Q: What does RPBE give for atomic O adsorbed on bare Ru(10-10) (coverage 1.09 per nm²)?
A: The shortest bond from adsorbate O to surface Ru is 2.03 Å.